Relaxed structures from a DFT study of interstitial O near the interface of amorphous La2O3 on amorphous SiO2

They can include metastable forms and reference structures, such as a clean host or a free molecule. Learned potentials proposed many of the starting structures, and made any amorphous part.

A periodic cell (La36O125Si35), relaxed in r2SCAN:
196
Lattice="11 0 0 0 11 0 0 0 26.0342" pbc="T T T"
Si 1.343 3.892 0.064
La 4.908 10.427 0.065
O 5.702 8.067 0.275
O 0.923 8.198 0.363
La 1.34 0.866 0.463
O 7.408 10.829 0.562
O 9.968 0.444 0.788
La 8.702 2.973 0.75
O 2.717 3.345 0.814
O 0.101 3.307 0.923
La 10.317 6.431 0.894
O 3.022 10.447 1.077
La 2.804 7.01 1.372
O 6.086 3.251 1.521
O 8.773 4.98 2.156
La 7.268 8.97 2.446
O 5.394 10.536 2.432
O 0.89 6.074 2.584
O 9.541 8.307 2.586
O 8.612 2.036 2.829
La 6.471 5.293 2.783
O 1.307 0.93 2.906
O 4.115 5.726 2.904
La 10.071 0.035 3.27
La 2.759 3.798 3.303
La 6.367 1.512 3.43
O 2.715 8.274 3.378
La 3.141 10.607 3.472
O 6.427 7.476 4.009
O 4.077 2.164 4.07
La 9.697 3.909 4.158
La 0.245 7.582 4.21
O 7.926 10.285 4.332
O 6.99 4.013 4.54
O 1.046 3.635 4.86
La 4.056 7.152 4.937
O 0.382 9.861 4.905
O 10.139 1.659 5.01
O 3.643 4.916 5.576
O 10.056 5.774 5.598
O 6.309 1.388 5.784
La 1.256 1.482 5.782
O 3.07 10.659 5.945
La 7.469 8.542 6.042
O 1.868 7.349 6.094
La 5.382 3.486 6.2
La 8.492 1.026 6.455
La 1.51 5.098 6.743
O 5.313 8.184 6.832
La 1.393 9.434 7.061
O 8.78 3.109 7.57
O 7.456 10.297 7.618
La 4.935 10.594 7.646
O 10.655 0.186 7.685
O 1.56 2.768 7.713
La 8.88 5.613 7.74
O 8.961 7.933 7.742
O 6.358 4.975 8.036
O 5.077 2.042 8.311
O 10.989 5.232 8.581
O 2.855 10.087 8.657
O 2.994 5.375 8.822
La 4.929 6.822 8.998
La 9.38 9.816 9.12
La 10.621 2.814 9.171
La 7.071 2.995 9.276
La 3.209 2.909 9.404
O 5.275 9.168 9.747
O 8.931 1.347 10.008
O 8.667 4.509 10.15
La 1.301 6.098 10.39
O 0.254 8.573 10.482
O 1.192 3.68 10.74
La 2.897 9.837 10.869
O 2.648 1.246 10.999
O 3.338 7.328 11.007
O 6.26 6.6 11.077
O 8.581 9.811 11.376
O 4.259 3.797 11.51
O 6.603 2.39 11.58
La 6.437 8.889 11.649
La 8.164 5.356 12.145
La 8.594 1.131 12.195
Si 5.47 3.179 12.416
O 4.874 10.558 12.405
La 2.01 2.642 12.611
O 10.678 6.223 12.617
La 10.351 8.746 12.624
La 4.4 6.141 12.7
O 2.13 5.31 12.928
O 0.037 1.447 13.036
O 1.6 9.705 13.07
O 6.098 4.46 13.174
O 8.881 3.349 13.3
O 4.714 2.103 13.418
O 8.248 7.621 13.381
Si 4.785 0.486 13.698
Si 0.785 5.75 13.682
O 5.73 7.744 13.868
O 9.546 10.623 13.991
O 3.354 0.273 14.448
Si 10.609 0.742 14.443
O 0.486 4.331 14.503
Si 2.094 10.24 14.496
O 6.125 0.235 14.621
Si 7.17 7.703 14.597
O 0.994 6.969 14.779
Si 9.223 3.345 14.858
O 0.899 0.098 15.223
O 9.858 1.925 15.322
O 10.26 4.588 15.284
O 3.487 6.378 15.401
O 2.6 8.964 15.377
O 7.367 9.043 15.512
O 7.402 6.418 15.588
O 7.931 3.792 15.73
Si 2.241 7.439 15.708
Si 6.68 10.435 15.931
O 5.496 4.733 16.197
Si 7.098 5.034 16.349
Si 4.115 5.429 16.609
O 7.746 0.339 16.755
O 5.392 10.178 16.885
O 2.968 4.345 16.963
O 2.021 7.378 17.315
O 0.892 2.861 17.76
O 7.513 5.116 17.931
O 4.381 6.417 17.866
Si 8.214 1.113 18.088
O 9.821 1.312 18.153
O 7.478 2.546 18.247
Si 2.295 3.528 18.187
Si 3.237 7.445 18.408
Si 5.131 9.866 18.442
O 3.361 2.385 18.593
O 3.844 8.913 18.571
Si 10.676 2.534 18.784
O 9.678 3.813 18.922
Si 8.055 3.922 18.888
O 6.473 9.146 19.049
O 4.793 0.238 19.238
O 7.812 0.323 19.428
O 1.897 4.495 19.435
Si 3.724 1.324 19.758
O 2.723 6.936 19.826
Si 7.555 9.867 20.029
O 0.292 2.165 20.247
O 9.005 9.164 20.248
O 2.385 0.559 20.251
O 7.534 4.094 20.408
Si 2.451 5.523 20.551
O 4.362 2.195 20.972
Si 1.056 0.998 21.086
O 3.83 4.859 21.072
O 0.293 8.179 21.235
O 0.017 10.772 21.16
Si 10.22 9.384 21.328
O 6.767 10.033 21.421
O 1.456 5.908 21.781
Si 4.353 3.551 21.852
Si 7.402 3.82 21.988
Si 1.305 7.464 22.285
O 2.835 8.068 22.27
O 7.983 2.363 22.447
O 5.829 3.852 22.402
O 1.592 1.521 22.523
O 8.113 5.001 22.81
O 9.502 9.403 22.766
Si 6.269 10.065 22.921
O 4.715 9.679 23.148
O 3.427 3.349 23.166
Si 3.847 8.34 23.483
O 6.36 0.548 23.556
Si 7.552 1.638 23.848
Si 2.417 2.185 23.76
O 4.905 7.174 23.822
O 0.79 7.757 23.786
O 7.141 9.032 23.805
O 8.96 7.119 24.03
Si 8.727 8.695 23.968
Si 8.297 5.651 24.278
O 8.793 0.827 24.525
O 1.318 2.963 24.689
O 0.966 10.331 24.745
O 3.357 1.337 24.766
O 6.997 2.698 24.899
O 3.02 8.62 24.863
O 6.857 5.914 25.02
Si 1.317 8.814 24.973
O 9.226 4.867 25.287
Si 5.516 6.801 25.31
O 9.187 9.298 25.393
La 4.865 3.474 25.682
O 1.36 5.467 25.905
Si 8.84 10.835 25.86
O 4.52 5.748 26.012

A periodic cell (La36O125Si35), relaxed in r2SCAN:
196
Lattice="11 0 0 0 11 0 0 0 26.0342" pbc="T T T"
O 4.528 5.769 0.006
La 4.895 10.447 0.042
Si 1.367 3.87 0.086
O 5.711 8.086 0.271
O 0.936 8.176 0.322
La 1.312 0.831 0.464
O 7.382 10.835 0.544
O 9.942 0.425 0.821
La 8.71 2.963 0.764
O 2.736 3.332 0.85
O 0.114 3.282 0.929
La 10.343 6.412 0.874
O 3.018 10.435 1.104
La 2.811 7.053 1.394
O 6.098 3.263 1.53
O 8.791 4.994 2.176
O 5.393 10.576 2.442
La 7.251 9.005 2.454
O 0.91 6.117 2.582
O 9.549 8.398 2.648
O 8.6 2.032 2.844
La 6.471 5.316 2.753
O 1.25 0.847 2.927
O 4.115 5.739 2.925
La 10.037 0.026 3.309
La 2.747 3.828 3.338
La 6.354 1.553 3.446
O 2.749 8.316 3.419
La 3.152 10.658 3.464
O 4.003 2.095 4.026
O 6.444 7.469 3.982
La 9.64 3.94 4.213
La 0.207 7.572 4.237
O 7.888 10.315 4.365
O 6.96 3.994 4.517
O 1.004 3.689 4.873
La 4.085 7.165 4.943
O 10.094 1.676 5.044
O 0.315 9.805 5.082
O 3.639 4.926 5.605
O 9.982 5.845 5.613
O 6.236 1.356 5.836
La 1.211 1.528 5.831
La 7.539 8.535 6.045
O 1.859 7.397 6.131
O 2.975 10.762 6.119
La 5.42 3.591 6.272
La 8.485 1.072 6.516
O 5.394 8.241 6.739
La 1.479 5.127 6.794
La 1.385 9.412 7.097
La 5.048 10.817 7.393
O 8.69 3.155 7.577
O 7.408 10.338 7.636
O 10.724 0.258 7.727
O 1.519 2.821 7.727
O 9.002 8.01 7.821
La 8.844 5.681 7.857
O 6.269 5.04 8.034
O 5.054 2.09 8.287
O 10.95 5.259 8.599
O 3.415 9.244 8.724
O 2.978 5.386 8.815
La 4.76 6.851 8.966
La 10.58 2.83 9.227
La 9.384 9.915 9.208
La 3.169 2.94 9.432
La 7.047 3.06 9.381
O 4.649 9.475 9.516
O 8.849 1.39 10.032
O 8.591 4.588 10.159
La 1.236 6.104 10.523
O 0.297 8.948 10.473
O 1.137 3.713 10.713
O 2.45 1.185 10.77
O 6.119 6.791 10.975
La 2.569 9.912 11
O 3.258 7.355 11.058
O 8.436 9.796 11.384
O 6.438 2.333 11.601
O 4.109 3.786 11.563
La 6.332 8.861 11.773
La 8.494 1.167 12.306
La 8.185 5.399 12.302
Si 5.344 3.165 12.448
O 10.695 6.42 12.389
O 4.72 10.552 12.38
La 1.862 2.762 12.664
La 10.247 8.806 12.695
La 4.176 6.123 12.771
O 0.056 1.284 12.938
O 1.887 5.346 12.924
O 8.907 3.315 13.1
O 5.991 4.473 13.134
O 1.547 9.615 13.147
O 8.083 7.75 13.335
O 4.562 2.076 13.442
Si 4.688 0.453 13.705
Si 0.351 5.569 13.744
O 5.62 7.778 13.869
O 9.472 10.681 14.063
O 0.359 3.901 14.193
O 9.709 5.397 14.347
Si 10.594 0.8 14.442
O 3.341 0.118 14.546
O 6.098 0.225 14.536
Si 9.614 3.674 14.568
Si 7.065 7.738 14.616
Si 2.03 10.143 14.589
O 0.891 6.715 14.89
O 0.85 0.072 15.239
O 9.944 2.099 15.185
O 3.496 6.268 15.374
O 2.446 8.807 15.426
O 7.293 9.07 15.523
O 8.234 3.9 15.612
O 7.319 6.467 15.572
Si 2.157 7.241 15.717
Si 6.679 10.506 15.892
O 5.624 4.641 16.132
Si 7.25 4.996 16.251
O 7.792 0.411 16.638
Si 4.239 5.335 16.55
O 3.112 4.234 16.942
O 5.426 10.317 16.901
O 2.062 7.182 17.344
O 0.96 2.851 17.732
O 4.492 6.345 17.796
O 7.599 5.115 17.863
Si 8.263 1.137 17.997
O 9.871 1.313 18.102
O 7.529 2.56 18.209
Si 2.373 3.492 18.168
Si 3.336 7.354 18.346
O 3.892 8.853 18.421
Si 5.151 9.848 18.416
O 3.387 2.329 18.648
Si 10.73 2.53 18.739
Si 8.121 3.936 18.836
O 9.744 3.812 18.89
O 6.484 9.117 19.035
O 4.781 0.152 19.304
O 7.833 0.296 19.305
O 1.968 4.512 19.375
Si 3.731 1.258 19.803
O 2.916 6.907 19.822
Si 7.576 9.875 19.975
O 0.337 2.162 20.213
O 9.024 9.174 20.233
O 2.385 0.503 20.291
O 7.611 4.098 20.376
Si 2.521 5.509 20.515
O 4.375 2.114 21.028
Si 1.06 1.001 21.09
O 3.841 4.783 21.094
O 0.335 8.211 21.194
O 10.992 10.804 21.192
Si 10.234 9.391 21.314
O 6.817 10.095 21.384
O 1.498 5.93 21.714
Si 4.389 3.492 21.868
Si 7.45 3.824 21.953
Si 1.344 7.478 22.231
O 2.869 8.091 22.239
O 5.876 3.824 22.364
O 1.604 1.542 22.526
O 8.035 2.379 22.454
O 8.125 5.013 22.805
O 9.535 9.36 22.762
Si 6.304 10.083 22.879
O 4.751 9.69 23.112
O 3.501 3.303 23.217
O 6.395 0.554 23.547
Si 3.872 8.362 23.456
O 0.827 7.748 23.742
Si 7.574 1.657 23.845
Si 2.443 2.159 23.774
O 4.907 7.183 23.827
O 7.158 9.025 23.757
Si 8.736 8.686 23.962
O 8.97 7.111 24.078
Si 8.294 5.642 24.283
O 8.811 0.853 24.547
O 1.357 2.949 24.71
O 0.947 10.321 24.74
O 3.355 1.283 24.789
O 3.037 8.661 24.831
O 6.997 2.704 24.902
Si 1.329 8.805 24.933
O 6.848 5.906 25.02
O 9.216 4.853 25.299
Si 5.519 6.814 25.313
O 9.174 9.307 25.388
La 4.872 3.491 25.687
O 1.374 5.447 25.929
Si 8.826 10.837 25.863

A periodic cell (La36O125Si35, charge -1, net moment 1 μB), relaxed in r2SCAN:
196
Lattice="11 0 0 0 11 0 0 0 26.0342" pbc="T T T"
Si 1.343 3.9 0.059
La 4.881 10.436 0.098
O 5.679 8.08 0.259
O 0.931 8.197 0.356
La 1.321 0.882 0.48
O 7.389 10.839 0.558
O 9.954 0.432 0.803
La 8.701 2.984 0.765
O 2.709 3.346 0.815
O 0.096 3.315 0.909
La 10.313 6.43 0.901
O 2.995 10.474 1.109
La 2.808 7.003 1.384
O 6.093 3.245 1.502
O 8.776 4.967 2.168
La 7.258 8.961 2.439
O 5.371 10.53 2.439
O 9.516 8.241 2.538
O 0.911 6.077 2.573
O 8.608 2.044 2.833
La 6.46 5.298 2.761
O 1.293 0.962 2.911
O 4.097 5.686 2.902
La 10.062 0.047 3.296
La 2.707 3.77 3.341
La 6.359 1.506 3.424
O 2.772 8.28 3.373
La 3.101 10.628 3.515
O 4.064 2.128 4.039
O 6.418 7.457 3.974
La 9.621 3.903 4.226
La 0.213 7.556 4.199
O 7.929 10.248 4.308
O 6.977 4.049 4.527
O 0.399 9.823 4.843
O 0.986 3.64 4.9
La 4.054 7.112 4.933
O 10.094 1.631 5.039
O 3.602 4.87 5.58
O 9.99 5.811 5.609
O 6.366 1.436 5.74
La 1.204 1.479 5.88
O 1.843 7.309 6.021
La 7.499 8.525 6.026
O 2.981 10.739 6.061
La 5.383 3.495 6.207
La 8.484 1.044 6.533
La 1.467 5.107 6.782
O 5.339 8.199 6.765
La 1.359 9.347 7.07
O 8.788 3.15 7.565
O 7.432 10.271 7.572
O 10.693 0.129 7.682
La 4.939 10.512 7.708
O 1.496 2.805 7.766
La 8.846 5.632 7.79
O 9.007 7.959 7.76
O 6.328 4.972 8.032
O 5.062 2.036 8.274
O 10.949 5.26 8.627
O 2.983 9.432 8.609
O 2.961 5.423 8.821
La 4.86 6.916 9.024
La 9.351 9.821 9.159
La 10.59 2.877 9.285
La 7.041 3.007 9.284
La 3.216 2.995 9.372
O 5.477 9.177 9.696
O 8.854 1.32 9.957
O 8.653 4.476 10.173
La 1.268 6.149 10.481
O 0.299 8.663 10.545
O 2.582 1.149 10.709
O 1.218 3.705 10.771
La 2.756 9.774 10.848
O 3.401 7.378 11.023
O 6.24 6.591 11.11
O 8.581 9.768 11.415
O 6.477 2.352 11.533
O 4.139 3.762 11.578
La 6.408 8.848 11.695
La 8.486 1.094 12.192
La 8.157 5.36 12.196
Si 5.396 3.148 12.43
O 4.78 10.512 12.383
La 2.028 2.476 12.538
O 10.576 6.236 12.518
La 10.328 8.735 12.696
La 4.327 6.13 12.768
O 10.951 1.45 12.896
O 1.967 5.779 12.852
O 1.573 9.764 13.065
O 8.676 3.238 13.237
O 6.027 4.424 13.18
O 4.655 2.033 13.415
O 8.197 7.653 13.402
Si 4.761 0.417 13.693
Si 0.478 5.586 13.792
O 5.688 7.739 13.94
O 1.331 4.184 14.106
O 9.497 10.748 14.067
Si 10.595 0.881 14.392
O 3.4 0.151 14.537
O 6.151 0.188 14.547
Si 2.048 10.241 14.518
O 10.097 4.926 14.612
Si 7.143 7.717 14.635
Si 9.271 3.539 14.707
O 0.79 6.856 14.893
O 0.911 0.241 15.147
O 10.035 2.187 15.24
O 3.398 6.376 15.383
O 2.373 8.916 15.402
O 7.378 9.053 15.548
O 7.403 6.461 15.639
O 8.01 3.858 15.718
Si 2.078 7.361 15.709
Si 6.713 10.468 15.9
O 5.499 4.766 16.144
Si 7.111 5.045 16.335
Si 4.112 5.456 16.564
O 7.787 0.413 16.664
O 5.443 10.263 16.893
O 3.007 4.356 16.986
O 1.978 7.32 17.342
O 0.889 2.923 17.762
O 4.404 6.463 17.804
O 7.469 5.114 17.938
Si 8.23 1.137 18.029
O 9.833 1.349 18.117
O 7.47 2.548 18.241
Si 2.308 3.555 18.19
Si 3.24 7.456 18.363
Si 5.121 9.886 18.423
O 3.818 8.946 18.478
O 3.341 2.382 18.599
Si 10.672 2.572 18.769
O 9.658 3.835 18.926
Si 8.033 3.928 18.882
O 6.43 9.136 19.075
O 4.775 0.238 19.254
O 7.824 0.291 19.334
O 1.926 4.523 19.446
Si 3.707 1.327 19.763
O 2.808 6.96 19.819
Si 7.54 9.877 20.008
O 0.284 2.187 20.233
O 2.368 0.563 20.257
O 8.982 9.16 20.254
O 7.513 4.082 20.408
Si 2.492 5.558 20.545
O 4.349 2.2 20.974
Si 1.036 1.016 21.076
O 3.855 4.876 21.089
O 10.988 10.795 21.136
O 0.287 8.203 21.225
Si 10.205 9.401 21.32
O 6.785 10.126 21.408
O 1.482 5.949 21.762
Si 4.35 3.553 21.859
Si 7.397 3.815 21.99
Si 1.308 7.498 22.273
O 2.828 8.123 22.254
O 5.827 3.835 22.418
O 1.568 1.53 22.519
O 7.989 2.363 22.45
O 8.11 5.003 22.8
O 9.511 9.429 22.768
Si 6.272 10.097 22.906
O 4.719 9.704 23.112
O 3.413 3.349 23.163
Si 3.842 8.38 23.469
O 6.361 0.563 23.578
Si 2.403 2.185 23.757
O 4.881 7.196 23.808
O 0.796 7.778 23.777
O 7.138 9.034 23.761
Si 7.555 1.653 23.859
O 8.965 7.13 23.992
Si 8.722 8.706 23.952
Si 8.293 5.669 24.263
O 8.795 0.84 24.537
O 1.31 2.969 24.684
O 3.342 1.333 24.759
O 3.021 8.669 24.849
O 0.942 10.345 24.756
O 7.002 2.723 24.897
O 6.854 5.953 24.991
Si 1.315 8.831 24.973
O 9.211 4.889 25.284
Si 5.502 6.816 25.291
O 9.16 9.302 25.386
La 4.855 3.469 25.689
O 1.365 5.472 25.89
Si 8.826 10.839 25.868
O 4.523 5.75 25.995

A periodic cell (La36O125Si35), relaxed in r2SCAN:
196
Lattice="11 0 0 0 11 0 0 0 26.0342" pbc="T T T"
O 4.576 5.746 0.032
Si 1.357 3.881 0.063
La 4.879 10.434 0.092
O 5.721 8.082 0.277
O 0.924 8.179 0.369
La 1.321 0.863 0.485
O 7.394 10.821 0.585
O 9.957 0.419 0.827
La 8.707 2.97 0.796
O 2.72 3.33 0.83
O 0.107 3.288 0.903
La 10.313 6.407 0.926
O 2.993 10.448 1.113
La 2.799 6.998 1.391
O 6.092 3.223 1.531
O 8.762 4.946 2.215
La 7.236 8.95 2.447
O 5.365 10.528 2.454
O 0.9 6.074 2.605
O 9.5 8.247 2.578
La 6.426 5.282 2.772
O 1.288 0.945 2.942
O 8.581 2.01 2.867
O 4.069 5.673 2.934
La 10.045 0.026 3.3
La 2.655 3.774 3.33
La 6.338 1.498 3.435
O 2.732 8.267 3.384
La 3.095 10.589 3.51
O 6.386 7.455 4.002
O 4.051 2.191 4.12
La 0.167 7.539 4.229
La 9.55 3.877 4.303
O 7.911 10.231 4.363
O 6.906 3.997 4.537
O 0.943 3.615 4.896
La 4.001 7.098 4.943
O 0.366 9.82 4.879
O 10.079 1.596 5.065
O 3.536 4.882 5.614
O 9.986 5.756 5.674
O 6.303 1.362 5.788
La 1.203 1.466 5.839
La 7.452 8.519 6.031
O 2.987 10.684 6.011
O 1.805 7.317 6.068
La 5.278 3.42 6.163
La 8.455 0.974 6.522
La 1.385 5.1 6.757
O 5.269 8.121 6.848
La 1.261 9.364 7.079
O 8.757 3.128 7.536
O 9.097 7.991 7.605
O 10.602 0.132 7.723
O 7.36 10.232 7.656
La 4.841 10.537 7.657
O 1.492 2.783 7.756
La 8.793 5.675 7.903
O 6.233 4.905 8.07
O 4.975 1.967 8.294
O 10.914 5.274 8.654
O 2.789 9.809 8.666
O 2.907 5.446 8.83
La 4.857 6.802 8.902
La 10.547 2.812 9.224
La 7.01 2.911 9.218
La 9.295 9.755 9.161
La 3.178 2.988 9.384
O 5.158 9.136 9.81
O 8.834 1.298 9.979
O 8.691 4.32 10.147
O 7.422 7.041 10.167
La 1.215 6.111 10.437
O 0.117 8.486 10.513
O 1.183 3.69 10.759
O 2.688 1.224 10.914
O 6.302 6.418 10.931
La 2.956 9.829 10.881
O 3.312 7.25 11.21
O 6.544 2.464 11.543
O 8.535 9.856 11.456
O 4.168 3.857 11.554
La 6.441 8.828 11.621
La 8.213 5.328 12.072
La 8.516 1.144 12.204
Si 5.427 3.244 12.402
O 5.013 10.623 12.391
La 2.032 2.569 12.584
O 10.715 6.232 12.656
La 10.31 8.75 12.652
La 4.185 6.077 12.901
O 0.01 1.472 12.975
O 1.607 9.689 13.049
O 6.058 4.535 13.139
O 8.873 3.365 13.263
O 1.969 5.018 13.323
O 4.687 2.147 13.407
O 8.229 7.574 13.36
Si 4.832 0.532 13.686
O 5.715 7.674 13.822
Si 0.583 5.627 13.888
O 9.537 10.696 14.032
O 3.405 0.213 14.404
Si 10.628 0.806 14.419
Si 2.106 10.226 14.472
Si 7.151 7.719 14.568
O 6.152 0.381 14.652
Si 9.459 3.496 14.75
O 10.716 4.55 14.752
O 0.963 6.88 14.924
O 0.945 0.158 15.16
O 9.993 2.055 15.302
O 2.54 8.942 15.386
O 7.342 9.127 15.369
O 3.531 6.401 15.455
O 8.256 4.059 15.706
O 7.419 6.569 15.691
Si 2.231 7.414 15.772
Si 6.725 10.506 15.902
O 5.628 4.769 16.188
Si 7.235 5.124 16.367
Si 4.23 5.436 16.626
O 7.836 0.344 16.733
O 5.462 10.22 16.881
O 3.095 4.332 16.968
O 2.086 7.368 17.386
O 0.972 2.893 17.748
O 4.476 6.419 17.888
O 7.589 5.15 17.965
Si 8.297 1.134 18.059
O 9.906 1.324 18.138
O 7.571 2.577 18.177
Si 2.375 3.553 18.193
Si 3.333 7.447 18.439
Si 5.2 9.891 18.435
O 3.416 2.405 18.641
O 3.924 8.924 18.555
Si 10.758 2.548 18.772
O 9.758 3.824 18.922
Si 8.134 3.93 18.885
O 6.54 9.181 19.052
O 4.85 0.255 19.237
O 7.874 0.367 19.409
O 1.957 4.556 19.405
Si 3.777 1.32 19.782
O 2.86 6.953 19.875
Si 7.6 9.923 20.038
O 0.379 2.175 20.231
O 2.441 0.54 20.258
O 9.039 9.204 20.272
O 7.607 4.046 20.41
Si 2.51 5.538 20.563
O 4.414 2.166 21.013
Si 1.114 0.999 21.086
O 3.853 4.822 21.1
O 0.321 8.195 21.24
O 0.058 10.792 21.171
Si 10.257 9.407 21.349
O 6.796 10.115 21.419
O 1.492 5.926 21.771
Si 4.402 3.529 21.881
Si 7.456 3.802 21.995
Si 1.33 7.476 22.29
O 2.852 8.094 22.282
O 5.882 3.857 22.396
O 1.649 1.522 22.523
O 8.014 2.343 22.473
O 8.168 4.984 22.814
O 9.551 9.42 22.792
Si 6.295 10.077 22.922
O 4.744 9.678 23.146
O 3.497 3.321 23.208
Si 3.859 8.355 23.5
O 6.379 0.543 23.599
Si 2.456 2.168 23.779
O 4.889 7.168 23.849
O 0.813 7.755 23.792
O 7.168 9.009 23.761
Si 7.569 1.638 23.88
O 8.999 7.116 24.019
Si 8.753 8.691 23.968
Si 8.324 5.654 24.279
O 8.806 0.828 24.565
O 1.351 2.961 24.683
O 3.37 1.306 24.796
O 0.953 10.327 24.767
O 7.011 2.71 24.917
O 3.03 8.65 24.876
O 6.878 5.938 24.995
Si 1.321 8.812 24.987
O 9.225 4.873 25.317
Si 5.536 6.807 25.324
O 9.171 9.29 25.408
La 4.872 3.464 25.705
O 1.375 5.458 25.918
Si 8.83 10.823 25.89

A periodic cell (La36O125Si35, charge -2), relaxed in r2SCAN:
196
Lattice="11 0 0 0 11 0 0 0 26.0342" pbc="T T T"
O 4.583 5.735 0.012
Si 1.372 3.88 0.077
La 4.865 10.449 0.128
O 5.692 8.089 0.259
O 0.938 8.179 0.374
La 1.304 0.87 0.517
O 7.38 10.811 0.558
O 9.943 0.41 0.837
O 2.716 3.293 0.849
La 8.714 2.988 0.865
O 0.11 3.281 0.887
La 10.327 6.398 1.008
O 2.977 10.473 1.125
La 2.826 7.006 1.449
O 6.117 3.199 1.532
O 8.772 4.909 2.279
La 7.197 8.928 2.447
O 5.366 10.553 2.443
O 9.435 8.164 2.538
O 0.924 6.153 2.668
La 6.421 5.277 2.782
O 1.264 0.946 2.934
O 8.579 1.981 2.891
O 4.052 5.596 2.93
O 3.015 8.304 3.346
La 10.04 10.998 3.334
La 2.606 3.732 3.404
La 6.362 1.475 3.494
La 3.086 10.602 3.56
O 6.391 7.414 3.987
O 4.055 2.141 4.159
La 10.964 7.448 4.348
O 7.888 10.137 4.354
La 9.399 3.772 4.539
O 6.826 3.998 4.533
O 0.373 9.74 4.811
O 0.862 3.577 4.939
La 4 7.048 4.983
O 10.018 1.488 5.116
O 3.49 4.792 5.596
O 9.893 5.739 5.685
O 6.479 1.422 5.798
La 1.169 1.396 5.936
O 1.771 7.249 5.983
La 7.48 8.456 6.012
O 2.94 10.661 6.039
La 5.249 3.368 6.184
La 8.54 0.854 6.725
La 1.375 5.059 6.776
O 5.28 8.067 6.822
La 1.142 9.259 7.091
O 9.49 8.14 7.299
O 8.814 3.143 7.444
O 10.764 0.211 7.661
O 7.335 10.057 7.671
La 4.801 10.371 7.712
O 1.505 2.792 7.768
O 6.228 4.914 8.114
La 8.822 5.847 8.086
O 4.952 1.917 8.248
O 2.779 9.506 8.617
O 10.922 5.288 8.659
O 2.884 5.38 8.842
La 4.79 6.755 9.037
La 7.011 2.904 9.132
La 10.542 2.812 9.193
La 9.289 9.443 9.259
La 3.189 2.94 9.387
O 5.168 9.088 9.773
O 8.797 1.304 9.856
O 8.663 4.294 10.078
O 8.437 7.34 10.065
La 1.19 6.073 10.491
O 0.305 8.714 10.559
O 1.164 3.66 10.753
O 2.629 1.171 10.872
La 2.772 9.717 10.862
O 5.923 6.481 11.155
O 3.129 7.254 11.176
O 6.504 2.43 11.459
O 4.131 3.798 11.547
O 8.542 9.949 11.511
La 6.484 8.767 11.557
La 8.07 5.524 11.852
La 8.537 1.218 12.114
Si 5.413 3.192 12.372
O 4.932 10.483 12.397
La 2.036 2.552 12.558
O 10.731 6.301 12.641
La 10.284 8.789 12.666
La 4.273 6.087 12.811
O 10.987 1.488 12.937
O 1.569 9.703 13.113
O 8.855 3.485 13.169
O 6.034 4.443 13.163
O 4.678 2.055 13.339
O 1.946 5.007 13.296
O 8.232 7.605 13.398
Si 4.808 0.448 13.649
Si 0.58 5.652 13.86
O 5.71 7.731 13.879
O 9.528 10.724 14.054
Si 10.602 0.856 14.394
O 3.407 0.199 14.451
Si 2.077 10.263 14.517
O 6.143 0.334 14.612
Si 7.15 7.751 14.592
Si 9.42 3.571 14.657
O 10.686 4.61 14.739
O 0.971 6.889 14.923
O 0.935 0.253 15.164
O 9.948 2.125 15.23
O 7.385 9.133 15.437
O 3.537 6.443 15.46
O 2.475 8.988 15.467
O 8.234 4.08 15.678
O 7.407 6.602 15.727
Si 2.223 7.433 15.773
Si 6.73 10.518 15.882
O 5.623 4.782 16.195
Si 7.231 5.142 16.351
Si 4.231 5.468 16.609
O 7.821 0.398 16.707
O 5.473 10.248 16.884
O 3.098 4.361 16.965
O 2.082 7.357 17.398
O 0.984 2.911 17.746
O 4.484 6.431 17.892
Si 8.299 1.159 18.033
O 7.591 5.162 17.958
O 9.909 1.35 18.112
O 7.571 2.596 18.19
Si 2.386 3.577 18.184
Si 3.337 7.455 18.432
Si 5.202 9.905 18.426
O 3.926 8.937 18.547
O 3.425 2.426 18.633
Si 10.761 2.568 18.755
O 9.767 3.845 18.911
Si 8.141 3.952 18.88
O 6.535 9.193 19.062
O 4.849 0.266 19.237
O 7.891 0.374 19.38
O 1.967 4.569 19.408
Si 3.783 1.34 19.774
O 2.874 6.968 19.877
Si 7.607 9.943 20.03
O 2.443 0.567 20.249
O 0.371 2.186 20.221
O 9.044 9.218 20.265
O 7.637 4.066 20.414
Si 2.521 5.555 20.563
O 4.425 2.184 21.002
Si 1.116 1.02 21.08
O 3.861 4.837 21.102
O 0.319 8.205 21.239
O 0.068 10.802 21.156
Si 10.26 9.422 21.346
O 6.818 10.16 21.415
O 1.498 5.943 21.767
Si 4.414 3.542 21.881
Si 7.475 3.809 21.999
Si 1.332 7.493 22.294
O 2.847 8.12 22.271
O 5.897 3.875 22.378
O 1.648 1.544 22.515
O 8.019 2.345 22.472
O 8.193 4.978 22.827
O 9.554 9.449 22.784
Si 6.301 10.101 22.916
O 4.75 9.69 23.104
O 3.509 3.324 23.2
Si 3.858 8.382 23.49
O 6.378 0.563 23.597
O 7.172 9.022 23.739
Si 2.463 2.178 23.781
O 4.872 7.18 23.833
O 0.82 7.763 23.794
Si 7.575 1.652 23.892
O 9.006 7.13 23.961
Si 8.757 8.704 23.956
Si 8.335 5.678 24.285
O 8.808 0.826 24.558
O 1.368 2.987 24.675
O 3.373 1.306 24.783
O 0.938 10.332 24.768
O 7.02 2.731 24.916
O 3.033 8.688 24.86
O 6.881 5.983 24.965
Si 1.323 8.823 25
O 9.219 4.916 25.346
Si 5.523 6.813 25.308
O 9.172 9.293 25.395
La 4.87 3.445 25.761
Si 8.824 10.824 25.89
O 1.401 5.455 25.957
